Calculated properties

Within LAK on r²SCAN geometries, an O atom (bonded to 1 In and 2 Ga; 2.21 Å from the defect) at interstitial H (charge +1; as a hydroxyl; nearest metals Ga at 2.3 Å, Zn at 2.6 Å, Zn at 2.7 Å, Ga at 2.9 Å and In at 3.1 Å) in low-density a-InGaZnO₄ (ρ = 5.53 g/cm³) (remark: such values missed their lab check; a learned potential made the glass) is found to have a quadrupole coupling C_Q of ¹⁷O of 4.60 MHz.